Computed values

r²SCAN+D3(BJ) predicts that Zr₂TaSe₅Te (space group Cm) has a density of states N(E) averaged over approximately E_F ± 0.4 eV of 0.367 states/eV per atom, an isotropic shear modulus μ (Hill approximation) of 24.09 GPa, a Hill-averaged Young's modulus of 58.44 GPa and a ν_VRH of 0.213.

r2SCAN meta-GGA predicts that K₄HgP₂(112̄0) surface (space group R3̄m) (film 8.4 angstroms in thickness) has an E_surf of 0.34 J/m2.

r2SCAN meta-GGA predicts that ZrTa₈Nb₂ (space group C2/m) has a closest atom–atom distance of 2.806 Å.

TM gives OsGe (space group P2₁3) a formation energy of -0.01 eV/atom.

r2SCAN meta-GGA predicts that GaAl₃N₂P₂ (space group Cm) has an atomic volume of 15.0 A^3/atom.

PBEsol+DMFT predicts that a neutral Fe vacancy in HfRu2FeC (space group P4/mmm) (30-atom cell) has a largest long-lived d-shell local moment in the paramagnetic state of 1.015 μ_B and a max. d-shell μ_inst of 1.945 μ_B.

HSE06 hybrid DFT gives the (100) surface of YMn2PN (space group Cmcm) (5.4 Å film) a density of states N(E) averaged over approximately E_F ± 0.2 eV of 0.401 states/eV per atom, a spin polarization ratio near the Fermi energy of 8.84 % and a maximum local spin moment of 3.545 μ_B.

r2SCAN meta-GGA gives HfTiFe₂Ir₂Ga₂ (space group P4̄m2) an atomic volume of 13.9 A^3/atom.